Crystal	Space group	Method	m*<sub>DOS</sub> (electrons) [m₀]	Conduction band effective density of states N<sub>c</sub> at 300 K [cm^-3]	Separation between the lowest conduction band and the next one of the same spin [eV]	Energy of the opposite-spin conduction band minimum above the CBM [eV]	m<sub>h</sub>* [m₀]	m<sub>dh</sub>* [m₀]
LiBaFeF<sub>6</sub>	P312	r2SCAN+U	41	6.6e+21	0.00	2.88	9.6	11